DFT results

K<sub>2</sub>Na<sub>2</sub>F<sub>5</sub> (C2/m) by DFT-HSE06 => calculated minimum direct band gap 2.64 eV
CuTi<sub>3</sub>V<sub>2</sub>(PO<sub>4</sub>)<sub>6</sub> (P1) by r2SCAN+U => calculated minimum direct band gap 0.48 eV
Rb<sub>2</sub>AgAsS<sub>4</sub> (Fddd) by DFT-HSE06 => calculated minimum direct band gap 2.97 eV, calculated band gap with SOC 2.71 eV
CmZrO<sub>4</sub> (R-3m) by DFT-r2SCAN => calculated minimum direct band gap 0.35 eV